First-principles data

K2NiF4-type MnO$_{4}$Sr$_{2}$ by r²SCAN (remark: not the ground state; without LO-TO splitting) → maximum zone-center phonon frequency (no LO-TO splitting) 545 cm^-1